{"compound": "amorphous Si0.9Mg0.1O1.178N0.481", "method": "r2SCAN meta-GGA", "remark": "a learned potential made the glass", "static dielectric constant": 5.88}
{"compound": "amorphous As40Sb25Se35", "method": "r²SCAN with HSE06's shift", "remark": "a learned potential made the glass", "refractive index at 1550 nm": 3.686}
{"compound": "amorphous 42.9ZnO–31.4GeO2–20.9WO3–4.7In2O3 (mol%)", "method": "r²SCAN with HSE06's shift", "remark": "a learned potential made the glass", "computed Tauc gap [eV]": 3.91, "refractive index at 633 nm": 1.928}
{"compound": "amorphous 80TiO2–20PbO (mol%)", "method": "r²SCAN with HSE06's shift", "remark": "a learned potential made the glass", "computed Tauc gap [eV]": 3.68, "refractive index at 633 nm": 2.407}
{"compound": "amorphous Sb42As19Se39", "method": "r²SCAN+rVV10", "remark": "a learned potential made the glass", "density [g/cm³]": 5.368, "Young's modulus [GPa]": 24.5, "mean coordination": 2.70, "mean bond length [Å]": 2.661, "formation energy [eV/atom]": -0.0615}
{"compound": "amorphous Ge21Se79", "method": "r2SCAN meta-GGA", "remark": "a learned potential made the glass", "static dielectric constant": 7.21}
{"compound": "amorphous 57.1SiO2–14.3La2O3–28.6ZrO2 (mol%)", "method": "r2SCAN meta-GGA", "remark": "a learned potential made the glass", "static dielectric constant": 12.7}
{"compound": "amorphous Fe35Co34Nb17Si14", "method": "r2SCAN meta-GGA", "remark": "a learned potential made the glass", "density [g/cm³]": 7.875, "mean coordination": 12.6, "mean bond length [Å]": 2.626, "formation energy [eV/atom]": -0.0603}
{"compound": "amorphous 69.3SiO2–30.7Al2O3 (mol%)", "method": "r²SCAN+rVV10", "remark": "a learned potential made the glass", "density [g/cm³]": 2.539, "Young's modulus [GPa]": 82.8, "mean coordination of the cations": 4.16, "mean bond length [Å]": 1.703, "formation energy [eV/atom]": -3.03}
{"compound": "amorphous Si0.51Ca0.3Al0.19O0.803N0.535", "method": "r²SCAN+rVV10", "remark": "a learned potential made the glass", "density [g/cm³]": 2.922, "Young's modulus [GPa]": 119, "mean coordination of the cations": 4.72, "mean bond length [Å]": 2.013, "formation energy [eV/atom]": -2.38}
{"compound": "amorphous Ge20Sb5S46Te29", "method": "r²SCAN+rVV10", "remark": "a learned potential made the glass", "density [g/cm³]": 3.938, "Young's modulus [GPa]": 17.2, "mean coordination": 2.49, "mean bond length [Å]": 2.412, "formation energy [eV/atom]": -0.146}
{"compound": "amorphous 57.1SiO2–21.4Al2O3–21.4Y2O3 (mol%)", "method": "r2SCAN meta-GGA", "remark": "a learned potential made the glass", "static dielectric constant": 9.67}
{"compound": "amorphous Ge20Si20S60", "method": "HSE06 hybrid DFT", "remark": "a learned potential made the glass", "computed gap without tail states [eV]": 3.20}
{"compound": "amorphous Si oxynitride with 66% N", "method": "r2SCAN meta-GGA", "remark": "a learned potential made the glass", "static dielectric constant": 7.10}
{"compound": "amorphous SiO0.364N1.091", "method": "r²SCAN with HSE06's shift", "remark": "a learned potential made the glass", "computed Tauc gap [eV]": 4.72, "refractive index at 633 nm": 1.912}
{"compound": "amorphous Fe50Ni30P14C6", "method": "r2SCAN meta-GGA", "remark": "a learned potential made the glass", "density [g/cm³]": 7.512, "mean coordination": 11.9, "mean bond length [Å]": 2.502, "formation energy [eV/atom]": -0.0404}